Calculated properties

* NbWS4, P dopant on a S site (next to 1 Nb and 2 W) in a sheet, 6.25% P: DFT (PBE) (remark: doubtful) electron work function 5.8 eV
* Heusler ScCu2In(110) slab in #225, 8.9 Å film: DFT (PBEsol) electron work function 4.0 eV
* AgPb, (110) thin film, about 13 Å thick, with Li for the outermost Ag: BLYP electron work function 3.3 eV
* Ni2Cu3(10-11) slab in #166, 4.3 Å film: DFT (PBEsol) electron work function 4.8 eV
* Ta2VC3(100) slab in #71, 9.2 Å film: DFT (PBE) electron work function 4.2 eV
* dicobalt boride (Co2B) in #140, (101) surface plane, 4.8 Å film: DFT (LDA) electron work function 5.2 eV
* dhcp aluminum(0001) slab in #194, 11.7 Å film: DFT (PBEsol) electron work function 4.2 eV [experimental value: Al (Fm-3m): work function = 4.41 eV]
* RuO2 in P42/mnm, (100) surface, 4.5 Å film: DFT (PBEsol) electron work function 5.4 eV [experimental value: RuO2 (P42/mnm): work function = 4.8 eV]
* ZrTiN(100) slab in #65, 10.4 Å film: r2SCAN+SOC electron work function 3.6 eV
* MgCuAl2, (001) thin film, about 14 Å thick, with Ti for the outermost Al: DFT (LDA) electron work function 2.4 eV
* Zr4TaC5(110) slab in #139, 4.6 Å film: rev-vdW-DF2 electron work function 3.4 eV
* PtNiGe2(010) slab in #26, 11.9 Å film: DFT (PBEsol) electron work function 4.8 eV
* TiMo5 in P2/m, (100) surface, 11.0 Å film: PW91 electron work function 3.9 eV
* NaCrSe2, (11-20) thin film, about 8 Å thick (on the ordered crystal's own axes), with Cu for the outermost Na: DFT (PBE) electron work function 5.0 eV
* HfCoNiSi2 in I-4m2, (100) surface, 3.7 Å film: DFT (PBE) electron work function 4.4 eV
* NiAgCu2(110) slab in #99, 3.8 Å film: DFT (r2SCAN) electron work function 4.7 eV
* PtGa in P213, (001) surface, 5.0 Å film: vdW-DF electron work function 4.7 eV
* TaNi2, (110) thin film, about 11 Å thick, with Al for the outermost Ni: DFT (r2SCAN) electron work function 4.2 eV
* GaAl3(010) slab in #12, 11.7 Å film: DFT (PBE) electron work function 4.2 eV
* MoReSe4 in #8, 2D slab, 1 layer: DFT (PBE) electron work function 4.3 eV
* tetragonal Zr2Fe(101) slab, 8.3 Å film: DFT (r2SCAN) electron work function 3.7 eV
* Ta2CAl(11-20) slab in #166, 4.6 Å film: MS2 electron work function 3.8 eV
* 4H-copper(0001) slab in #194, 10.4 Å film: PBEsol+D3(BJ) (remark: doubtful: the k-mesh, or the interpolation on it, may be too coarse) electron work function 5.0 eV [experimental value: Cu (Fm-3m): work function = 4.4 eV (clean surface)]
* NbWSi4, (100) thin film, about 8 Å thick ({001} on the underlying tetragonal axes), with Al for the outermost Si: DFT (PBEsol) electron work function 3.2 eV